Calculated properties

According to an optimally tuned hybrid (PBE-based, with a spin-orbit correction), AgCu2TaTe2Se2 [Cmm2] has a computed Eg,dir − Eg,fund (OT hybrid functional) of 0.73 eV.

According to r²SCAN, the (011) surface of wolframite-type GaTaO4 [P2/c] has a surface energy γ of 1.2 J m-2.

According to r2SCANh, Ba₂₄ThZr₂RuO₃₂ [P4/mmm, no. 123] has a formation energy per atom of -2.9 eV atom⁻¹.

According to r²SCAN, BaCu2VO5 [P212121] has a formation energy per atom of -2.0 eV atom⁻¹.